Simulation summary

r2SCAN gives monoclinic CuNa2F4 (P21/c, no. 14) a hole mass (at 3° from a) of 4.5 m_e and a hole mass (along b) of 32 m_e. r2SCAN gives monoclinic Cu2Na2B12O21 (C2/c, no. 15) an elastic constant (C44) of 20.3 GPa, an elastic constant (C55) of 27.3 GPa, an elastic constant (C66) of 34.7 GPa, an elastic constant (C15) of 1.1 GPa, an elastic constant (C25) of 4.8 GPa and an elastic constant (C35) of -2.6 GPa.